According to PBEsol ΔSCF on r2SCAN+rVV10 geometries, an S atom (in CH3O3S; bonded to 3 O and C) of the adsorbed product of the step OH* + MeSO3H → O3SMe* + H2O on (1̄11)-oriented monoclinic HfO₂ after surface hydroxylation (2.3 × 10¹⁴ terminal and 2.3 × 10¹⁴ bridging OH groups/cm²) (coverage = 0.76/nm2) (remark: its lab check passed, but had no case like this; the product may have lower forms) has an E_B(S 2p3/2) (adsorbate-free surface E_vac = 0, calibrated to one experimental line) of 173.48 eV.
According to RPBE//rev-vdW-DF2, the decomposition of surface-bound CH₃CH₂CHCH₂ to surface-bound CH₃CHCHCH₂ and hydrogen adatom on Rh(211) (remark: not checked against measurements) has a ΔE_rxn (species adsorbed separately) of -0.44 eV.
At the transition-state theory with Eckart tunneling on ωB97M-V//ωB97X-D3(BJ) level, the protonolysis reaction WOCl₄(g) + H₂O₂(g) → WO(OOH)Cl₃(g) + HCl(g) (remark: this method missed its lab check on rates) shows a log10 of the ratio of reaction rate to collision rate at 100 °C in the high-pressure limit of -8.0, a log10 of the ratio of reaction rate to collision rate at 200 °C in the high-pressure limit of -7.4, a log10 of the ratio of reaction rate to collision rate at 300 °C in the high-pressure limit of -7.0 and a log10 of the ratio of reaction rate to collision rate at 400 °C in the high-pressure limit of -6.6.
At the RPBE level, C at a Σ = 13 (431)[1̄11] symmetric tilt GB in face-centred cubic Cu (one impurity atom per 0.98 nm²) (remark: only its sign in r2SCAN was checked against measurements) shows a Rice-Wang embrittlement energy per solute atom, signed negative for embrittlers and positive for cohesion enhancers, solute at its lowest-energy site on either fracture surface of 0.17 eV.
At the ωB97X-D3(BJ) level, the reactant complex of the gas-phase ligand exchange MoH2Cp2 + AlCl3 → MoHCp2Cl + AlHCl2 (singlet) shows a distance between the Mo and H atoms whose bond is broken in the reaction of 1.67 Å, a Mayer bond index of the Mo-H bond that the reaction cleaves of 0.69, a distance between the Al and Cl atoms whose bond is broken in the reaction of 2.14 Å, a Mayer bond index of the Al-Cl bond that the reaction cleaves of 1.05, a Mo–Cl separation for the bond created by the reaction of 3.99 Å and a Mayer bond order (MBO) of the Mo–Cl bond created during the reaction of 0.00.
According to PBEsol on r2SCAN+rVV10 geometries, a shorted capacitor of tetragonal (P4mm) BaTiO3 (001) between RuO2-ended SrRuO3(001) electrodes (17 cation planes thick, ending in BaO, cubic perovskite SrRuO3 strained to fit the film, abrupt single-domain model, with Sr in place of all the outermost cations at its top interface) (remark: not checked against measurements) has an energy difference between the two polarisation directions (upward minus downward) of -0.02 J/m^2.
At the rev-vdW-DF2 level, solid Ge2H6S (SMILES [GeH3][S][GeH3]) (molecular crystal, space group Pbcn, 8 formula units per primitive cell, hypothetical packing copied from the Si analogue) (remark: this method missed its lab check on differences between like compounds) shows a ZPE correction to the sublimation energy of -2.7 kJ mol⁻¹.
At the optB88-vdW//r2SCAN+rVV10 level, the reaction Ru(tmm)(CO)3 → C7H5O3Ru* + H* (by C-H scission; Ru(tmm)(CO)3 = tricarbonyl(trimethylenemethane)ruthenium) at a full inhibitor layer of acetylacetone (enol) (bound by Hacac → C5H7O2* + ½ H2; 2.7 per nm²) on clean (0001) surface of cobalt (slab cell with a surface area of 1.47 nm²) (remark: not checked against measurements; an unconfirmed saddle; the inhibitors move aside, over an unknown barrier; the top may be a constrained point on the way into the layer) shows a transition-state energy referenced to the reactants at infinite separation of 1.20 eV, a ΔE‡ (from the adsorbed state) of 1.83 eV and a ΔE_TS, inhibited minus uninhibited surface, each at its best site of 3.17 eV.
At the r2SCAN+rVV10 level, pyridine adsorbed on a free monolayer of WS2 (molecular adsorption, coverage 0.72 nm⁻²) shows a surface preparation energy (distortion to the adsorption geometry) of 0.00 eV, an adsorbate distortion energy of 0.00 eV, an interaction energy of adsorbate and substrate frozen in their adsorbed geometries of -0.47 eV and a nonlocal dispersion contribution to the adsorption energy of -0.33 eV.
According to optB88-vdW//rev-vdW-DF2, the reaction CH3CHCH2* → CH3CHCH* + H* on Si-terminated CoSi2(111) (remark: not checked against measurements) has a ΔE_rxn (species adsorbed separately) of -0.34 eV.
According to transition-state theory on HSE06-D3(BJ)//r2SCAN+rVV10, NH3 adsorbed on a full inhibitor layer of (dimethylamino)trimethylsilane (bound by SiMe3(NMe2) + H* → SiC3H9* + C2H7N; 0.7 per nm²) on amorphous SiO₂ with a methylated surface, used as a model of SiOCH, having 2.8 Si-CH₃ and 1.4 OH per square nanometer (1.45 nm² supercell, gas pressure 10 Pa) (remark: r2SCAN+rVV10 missed its lab check on layers' densities and losses; one patch of a glass that a learned potential made; the slab may have a lower form) has a log₁₀ of the equilibrium fractional surface coverage of the undissociated molecule at 250 °C, reactions excluded of -6.9.
At the r2SCAN on r2SCAN+rVV10 geometries level, the reaction Si-C + H2O → Si-OH + H-C of one molecule with one Si-C bond in a-SiCN:H (39 at.% H, Si₃₆N₂₂C₂₈H₅₄) (at a representative 1.85 Å Si–C bond, attacked Si coordinated by 1 H, 1 N and 2 C, leaving C by 1 H and 3 Si at 106°, 110° and 116° to the bond) (remark: barely checked against measurements; the glass is a bond-switching model; probably about 0.2 eV too low, to judge by coupled cluster on molecules) shows an energy of the transition state with respect to the separated reactants (free molecule and glass) of 2.58 eV and a reaction barrier measured from the molecule's most stable state beside the bond of 3.06 eV.
According to r²SCAN, the 18 In atoms in amorphous 1:1:2 indium-gallium-zinc oxide (sample 1, generated by quenching, no defect introduced) (remark: not checked against measurements; a learned potential made the glass) has an initial-state σ(ΔE_B) of In 1s across atoms of 0.32 eV, a lowest In 1s core-electron binding energy (CEBE) shift from the site average in the initial-state picture of -0.66 eV and a max. initial-state In 1s BE shift (vs. the mean of these In atoms) of 0.62 eV.
At the ωB97M-V/SMD//B3LYP-D4 level, the aqueous cleavage of the Si-O bond of Si(CH2CH2CF3)(OH)2-OSiH3 (a cluster model of a low-k film or a silane's monolayer) by F⁻ (associative pathway, 3 additional explicit waters, etchant concentration 1 mol/L) (remark: this method missed its lab check) shows a maximum Gibbs energy rise from the reactants or any minimum to a later transition state at 25 °C of 64.1 kJ mol⁻¹, a per-bond log10 TST rate (rate in s⁻¹) for 1 M etchant at T = 25 °C of 1.6 and a dilute-limit log k at 25 °C (k = second-order Eyring rate constant per bond in M⁻¹ s⁻¹) of 1.6.
At the ωB97M-V/SMD//B3LYP-D4 with no outer waters level, the aqueous conversion of [La(NH3)(H2O)7]³⁺ (square antiprismatic, singlet) to [La(NH3)(H2O)8]³⁺ (tricapped trigonal prismatic, singlet) (any H2O consumed or released counted as liquid water) (remark: not checked against measurements) shows a Gibbs energy change under standard-state conditions at 25 °C of 3.4 kJ mol⁻¹.
At the r2SCAN ΔSCF level, the O atom (of those within 4 Å) whose 1s level changes most at interstitial H (charge -1) in a-InGaZnO₄ obtained at a quenching rate of 3 K ps⁻¹ (remark: not checked against measurements; a learned potential made the glass; without the cell's charged background, about 0.2 eV higher per unit of positive charge; most sites include a lasting rearrangement of the glass; most sites probably have a lower form) shows an O 1s core-level shift (CLS) averaged over the 3 sites with 1 In, 1 Ga and 1 Zn as bonded neighbours, referenced to the mean O binding energy in the defect-free film of -0.42 eV and an O 1s core-level shift (CLS) averaged over the 3 sites with 1 In, 1 Ga and 2 Zn as bonded neighbours, referenced to the mean O binding energy in the defect-free film of -0.03 eV.
According to GGA-PBEsol, the band of the Mo-O stretch of O bonded to Al and Mo (one mode per cell) at the reacting site after the step O-H* + MoF6 → O-MoF5* + HF on hydroxylated α-Al2O3(0001), with 15.3 bridging OH per nm² (1.4 nm² cell) (remark: the product may have lower forms) has an average interatomic distance in the bonds that stretch of 1.763 Å.
At the ωB97M-V/SMD//B3LYP-D4 level, HF attack on Si(OH)₃-OH in water with cleavage of the Si-O bond (associative pathway, 3 additional explicit waters, etchant concentration 1 mol/L) (remark: this method missed its lab check) shows a complexation free energy at 25 °C (reactant complex minus separated reactants) of 18.0 kJ mol⁻¹, a Gibbs free energy of the first transition state (Si-F bond formation) relative to the separated reactants at 25 °C of 64.0 kJ mol⁻¹, a free energy of intermediate 1 (adduct) at 25 °C with respect to the separated reactants of 35.0 kJ mol⁻¹, a ΔG(IM2) relative to isolated reactants (adduct, T = 25 °C) of 17.7 kJ mol⁻¹, a free energy at 25 °C of the third activated complex (cleavage of the Si-O bond) with the separated reactants taken as zero of 22.5 kJ mol⁻¹ and a Gibbs free energy of the product complex relative to the separated reactants at 25 °C of -4.6 kJ mol⁻¹.
At the r2SCAN+rVV10//rev-vdW-DF2 level, adsorbed CH₃CH₂CH on the Si-terminated (011) facet of IrSi (axes chosen so that b < a < c) (remark: the same calculation in rev-vdW-DF2 missed its lab check) shows a formation energy ΔE_f with respect to gaseous CH₄ and H₂ of 1.81 eV.
At the r2SCAN-D4//ωB97X-D3(BJ) level, the gas-phase reaction Ti(N(CH3)2)4 + Si(OH)(NH2)3 → Ti(OSi(NH2)3)(N(CH3)2)3 + HN(CH3)2 (second reactant: a molecular model of a silanol on nitride; surface modeled: silicon nitride) (remark: not checked against measurements) shows a H(TS) − H(separated reactants) at 298 K on the singlet (S = 0) surface of -27.5 kJ mol⁻¹.
According to PBEsol on HSE06 geometries, the N interstitial in 4H-SiC (4H polytype, charge +2, spin 1/2, about Cs symmetry, nucleus: C with 4 Si at 1.84 to 1.90 Å, 2.73 Å from the atom with the most spin, mean of 2 alike) has an isotropic ¹³C hyperfine coupling constant of 7.48 MHz, a dipolar part of the ¹³C hyperfine interaction, (A∥ − A_iso)/2 of 2.75 MHz and an integrated spin magnetization in the atom's Voronoi volume of 0.024 electrons.
According to r2SCAN+rVV10, the reaction OH* + Hacac → acac* + H2O (Hacac = acetylacetone (enol)) on wurtzite CoO(0001) with 5.7 bridging OH per nm² (a model of cobalt's native oxide) (1.40 nm² cell) has a length of the new Co-O bond in the product of 2.12 Å.
At the GGA-PBEsol level, the Ru_5 cluster on the clean wurtzite ZnO(101̄0) surface (adsorbed without reacting with the surface) (remark: the same calculation in r2SCAN+rVV10 missed its lab check; the flat form isn't level) shows an energy of the heaped or upright form less the flat-lying form of -0.47 eV.
At the r2SCAN-D4//ωB97X-D3(BJ) level, the gas-phase dissociative electron attachment e⁻ + Se(OH)(OMe) → Se(OH) + OCH3⁻ (remark: not checked against measurements) shows a thermodynamic threshold energy at 0 K of 0.87 eV.